Relaxed structures from a DFT study of these cases:
- an As vacancy with added H near the interface of pseudomorphic In0.5Ga0.5As on InP(001)
- an As vacancy near the interface of pseudomorphic In0.5Ga0.5As on InP(001)

They can include metastable forms and reference structures, such as a clean host or a free molecule. Learned potentials proposed many of the starting structures, and made any amorphous part.

A periodic cell (As55Ga24HIn72P40, charge -2), relaxed in HSE06:
192
Lattice="11.8138 0 0 0 11.8138 0 0 0 35.5036" pbc="T T T"
As 4.371 1.563 0.747
As 10.279 1.565 0.749
As 1.526 4.342 0.748
As 7.432 4.343 0.748
As 4.371 7.47 0.749
As 10.278 7.471 0.748
As 1.526 10.249 0.748
As 7.433 10.249 0.748
In 5.904 0.004 2.197
In 11.812 0.004 2.198
Ga 2.95 2.957 2.228
Ga 8.857 2.959 2.227
In 5.905 5.911 2.199
In 11.81 5.91 2.197
Ga 2.949 8.865 2.227
Ga 8.857 8.865 2.228
As 1.591 1.471 3.681
As 7.497 1.473 3.676
As 4.303 4.454 3.679
As 10.209 4.456 3.68
As 1.589 7.379 3.678
As 7.496 7.38 3.682
As 4.301 10.362 3.678
As 10.21 10.362 3.678
In 5.903 2.967 5.145
In 11.807 2.968 5.146
In 5.899 8.877 5.146
In 11.808 8.874 5.145
Ga 2.949 0.013 5.169
Ga 8.854 0.017 5.163
Ga 2.947 5.921 5.165
Ga 8.855 5.922 5.169
As 4.317 1.493 6.621
As 10.218 1.495 6.62
As 1.574 4.453 6.618
As 7.482 4.451 6.622
As 4.311 7.401 6.619
As 10.219 7.405 6.622
As 1.575 10.356 6.621
As 7.478 10.367 6.615
In 5.907 0.031 8.122
In 11.803 0.022 8.112
Ga 2.948 2.979 8.087
Ga 8.852 2.977 8.097
In 5.898 5.932 8.113
In 11.808 5.934 8.114
Ga 2.944 8.88 8.095
Ga 8.844 8.892 8.087
As 1.583 1.516 9.55
As 7.486 1.529 9.58
As 4.303 4.449 9.561
As 10.209 4.453 9.562
As 1.577 7.422 9.571
As 7.482 7.432 9.557
As 4.314 10.348 9.556
As 10.198 10.362 9.559
Ga 2.949 0.029 11.016
In 11.811 2.988 11.048
Ga 2.948 5.936 11.043
Ga 8.844 5.951 11.029
Ga 8.849 0.037 11.05
In 5.9 3.011 11.081
In 5.893 8.887 11.076
In 11.782 8.894 11.057
As 4.31 1.489 12.489
As 10.224 1.515 12.505
As 1.573 4.48 12.509
As 7.457 4.551 12.521
As 4.308 7.388 12.524
As 10.205 7.396 12.512
As 1.575 10.387 12.47
As 7.484 10.383 12.512
Ga 8.848 3.054 13.923
In 5.881 0.025 14.022
In 0.032 0.051 13.992
Ga 2.953 2.983 13.954
In 11.801 5.945 14.028
Ga 2.929 8.898 13.955
Ga 8.83 8.875 13.991
In 5.911 6.02 14.124
As 7.514 1.59 15.357
As 4.301 10.3 15.427
As 10.259 10.341 15.383
As 1.6 1.553 15.457
As 4.31 4.405 15.457
As 10.182 4.475 15.467
As 1.579 7.436 15.466
As 7.42 7.601 15.59
Ga 8.866 0.048 16.749
Ga 3.012 0.029 16.861
Ga 2.921 5.883 16.904
Ga 8.817 6.021 16.909
In 5.901 2.917 16.962
In 11.769 2.969 16.953
In 11.772 8.885 16.976
In 5.935 9.241 17.295
H 7.768 10.981 17.47
As 10.255 1.347 18.329
As 4.369 7.271 18.301
As 1.579 10.426 18.346
As 4.578 1.167 18.416
As 1.512 4.492 18.391
As 7.449 4.523 18.355
As 10.104 7.481 18.459
In 6.303 11.078 19.703
In 3.053 2.842 19.849
In 8.809 2.879 19.908
In 5.88 5.905 19.938
In 11.717 5.947 19.926
In 2.956 8.78 19.901
In 0.007 11.782 19.93
In 8.56 9.203 20.018
P 7.312 1.316 21.269
P 1.501 1.465 21.374
P 4.45 4.353 21.388
P 10.323 4.361 21.379
P 1.45 7.347 21.406
P 7.374 7.351 21.429
P 4.458 10.233 21.372
P 10.403 10.31 21.454
In 8.868 0.013 22.812
In 5.952 2.846 22.798
In 2.953 5.843 22.826
In 8.853 5.851 22.845
In 2.998 11.763 22.797
In 0.016 2.922 22.851
In 0.03 8.827 22.906
In 5.877 8.782 22.896
P 4.442 1.43 24.324
P 10.347 1.452 24.344
P 1.481 4.394 24.347
P 7.383 4.359 24.329
P 10.333 7.335 24.345
P 7.396 10.309 24.317
P 4.405 7.306 24.369
P 1.525 10.317 24.351
In 2.968 2.907 25.79
In 8.87 2.92 25.807
In 5.914 5.841 25.797
In 0.002 5.874 25.806
In 2.966 8.822 25.822
In 8.856 8.833 25.789
In 0.014 11.781 25.791
In 5.921 11.771 25.786
P 1.483 1.445 27.29
P 7.387 1.44 27.29
P 4.431 4.386 27.296
P 10.341 4.402 27.299
P 7.382 7.346 27.28
P 1.474 7.351 27.3
P 4.447 10.308 27.296
P 10.343 10.307 27.281
In 0.009 2.925 28.755
In 5.914 2.918 28.756
In 2.959 5.875 28.756
In 8.863 5.885 28.755
In -0.001 8.836 28.755
In 5.919 8.827 28.753
In 2.962 11.785 28.754
In 8.868 11.784 28.752
P 4.427 1.458 30.245
P 10.334 1.461 30.239
P 1.483 4.4 30.244
P 7.389 4.401 30.239
P 4.427 7.367 30.24
P 10.331 7.371 30.243
P 1.482 10.308 30.239
P 7.394 10.305 30.242
In 2.958 2.934 31.729
In 8.864 2.936 31.725
In 0.002 5.89 31.691
In 5.91 5.888 31.691
In 2.956 8.841 31.725
In 8.864 8.843 31.732
In 0.004 11.796 31.691
In 5.912 11.792 31.692
P 1.47 1.443 33.193
P 7.377 1.443 33.192
P 4.435 4.439 33.194
P 10.341 4.439 33.192
P 7.375 7.35 33.193
P 1.47 7.351 33.192
P 4.435 10.344 33.192
P 10.343 10.347 33.194
In 0.001 2.946 34.644
In 5.908 2.945 34.645
In 0.001 8.852 34.645
In 5.907 8.851 34.646
In 2.954 5.899 34.692
In 8.861 5.899 34.692
In 2.955 11.805 34.691
In 8.862 11.807 34.693
